Simulation summary

Within r²SCAN+rVV10, RbHg2Br5 (space group P21/m) is found to have an E above hull of 15 meV per atom, a cohesive energy per atom of 2.13 eV per atom, a volumetric mass density of 5.52 g cm⁻³ and a formation enthalpy with spin-orbit coupling of -0.909 eV per atom. Within r2SCAN, BaGeSi (space group No. 47) is found to have an incompressibility of 37 GPa. Within r²SCAN+U, CrO5V2 (space group No. 9) is found to have a valence band effective density of states Nv at 300 K of 5.1e+20 cm⁻³, a spacing between the uppermost valence band and the next one of like spin of 0.00 eV and a depth of the opposite-spin valence-band top below the VBM of 2.39 eV. Within r2SCAN, Ba5Ge2Sn (space group No. 140) is found to have an imaginary dielectric function ε2 (interband only) at 0.5 eV of 5.3, an imaginary dielectric function ε2 (interband only) at 0.75 eV of 9.1, an imaginary dielectric function ε2 (interband only) at 1 eV of 11, an imaginary dielectric function ε2 (interband only) at 1.25 eV of 12, an imaginary dielectric function ε2 (interband only) at 1.5 eV of 14 and an imaginary dielectric function ε2 (interband only) at 2 eV of 14.